Compound, Space group, System, Method, Remark, Result
Al7Ag (11-20) surface, R-3m, 5.7 Å thin film, HSEsol, doubtful: it includes the strain energy of another functional's geometry, surface energy 1.07 J/m²
VNbY2Se8, I-4, -, DFT (PBEsol), doubtful: the cell and its end members may not have kept one structure, energy of mixing from YVSe4 and YNbSe4 in the I41/a structure 3.294 meV/atom
TcSrO3, C2/m, -, MACE-MPA-0 (machine-learned potential), -, lowest optical phonon at the zone centre (negative if imaginary) 89.63 cm⁻¹
AuCs2Br7 (1 0 0) surface, I4/mmm, 15.9 Å thin film, HSE06 hybrid DFT, -, calculated band gap 2.15 eV
Ru2LaBa3O9, P63/mmc, "Rh_Ru defect, substituted fraction x = 1/4", r2SCAN meta-GGA, "doubtful: the cells may be in different spin or electronic states, so their differences needn't come from the stated change", net spin moment of the cell 7 μB; largest spin moment on one atom 1.485 μB
BiMoO4 (0 1 0) surface, Pnc2, 5.4 Å thin film, DFT-LDA, -, net moment 0.00 μB per atom
Pt2Mg5, P-1, "V_Mg^{0} defect (next to 4 Mg and 4 Pt), 28-atom cell, Pt-rich growth conditions", HSE06 hybrid DFT, doubtful: it includes the strain energy of another functional's geometry, defect formation energy 0.83 eV
Ca3STe2, P63/mmc, -, sX-LDA, -, calculated smallest direct gap 2.819 eV
SnZrScC, P-6m2, "Zr_Sc^{0} defect, 32-atom host supercell, chemical potentials taken from the elemental phases", PET-OMAD-S (machine-learned potential), -, defect formation energy -0.33 eV
CoPt2Ni, Pmm2, "(110) surface, 6.5 Å film", r2SCAN meta-GGA, -, mean distance to the nearest neighbour 2.547 Å; distance between the film's outermost nuclei 4.401 Å; shortest distance between two atoms 2.529 Å
cubic Na3PSe4, I-43m, "Te substituting for Se, 1 in 16", r2SCAN meta-GGA, -, lattice constant a 7.355 Å; mean distance from the doped site to its nearest neighbour 2.480 Å; change in volume per atom 1.813 %
TiCr2NiO6, R3, -, AM05, -, calculated widest gap near the Fermi level 0.517 eV; calculated gap between filled and empty levels 0.517 eV
CaRhBi, Pnma, -, PET-OMAD-S (machine-learned potential), without LO-TO splitting, top optical phonon 189 cm⁻¹
PtTiSO3, Cm, -, DFT (PBEsol), -, volume 12.4 Å³ per atom
Zn6ScY, P4/mmm, "Cu_Zn defect (next to 8 Zn), substituted fraction x = 1/24", r2SCAN meta-GGA, -, lattice constant a 4.533 Å; lattice constant c 6.448 Å; mean distance from the doped site to its 8 nearest neighbours 2.661 Å; change in volume per atom -0.642 %
SnNiRhLaAs, P4/nmm, -, PET-OMat-S (machine-learned potential), -, volume 19.6 Å³ per atom
Pd2Se3 (0001) surface, R-3c, 8.2 Å thin film, OFR2, -, density of states within about 0.4 eV of the Fermi level 0.755 states/eV per atom
Al5Ga2P4As3, R3m, "Al_As^{0} defect (site 1 of 3), 42-atom host supercell, chemical potentials taken from the elemental phases", MACE-MPA-0 (machine-learned potential), -, defect formation energy 2.40 eV
FeCu2Ge3, Cmmm, -, r2SCAN meta-GGA, -, calculated band gap 0.00 eV
NiCuAl2, R3m, -, HSE06 hybrid DFT, -, calculated band gap 0.00 eV
FeRuTaSc, F-43m, -, DFT (PBEsol), doubtful, mean Fermi velocity 2.759 10⁵ m/s
RhTeS2 (11-20) surface, R-3m, 3.5 Å thin film, DFT (PBEsol), -, surface energy 0.54 J/m²
TiPSe, Immm, -, DFT (PBEsol), -, elastic Debye temperature 540.1 K
2H-WTe2, P63/mmc, "Al substituting for W, 1 in 8", r2SCAN+rVV10, -, lattice constant a 3.561 Å; lattice constant c 14.37 Å; mean distance from the doped site to its 6 nearest neighbours 2.760 Å; change in volume per atom 2.401 %
BiMg2Li2As, P-4m2, -, DFT-LDA, -, energy of formation -0.60 eV per atom
OsYBa2O6, Fm-3m, -, r2SCAN meta-GGA, not the ground state, volume 14.7 Å³ per atom
Ga5Pd, I4/mcm, -, DFT-LDA, doubtful, density of states within about 0.4 eV of the Fermi level 0.251 states/eV per atom
germanium diiodide (GeI2), P63mc, "isolated sheet, N = 2 layers", HSEsol, -, electron affinity 3.62 eV
In3GaCo3, R-3m, -, r2SCAN meta-GGA, -, density 8.836 g/cm³; mean distance to the nearest neighbour 2.605 Å; lattice constant a 8.476 Å; lattice constant c 5.355 Å; mean distance from In to its 6 nearest neighbours 2.629 Å
Al2Fe8Si (1 0 0) surface, C2/m, 5.0 Å thin film, HSE06 hybrid DFT, -, work function 3.86 eV
Rh2MgSrGe2, P4mm, -, r2SCAN meta-GGA, -, lattice constant a 4.098 Å; lattice constant c 7.357 Å
MoV2Ti (1 1 0) surface, F-43m, 4.3 Å thin film, DFT-LDA, -, work function 4.78 eV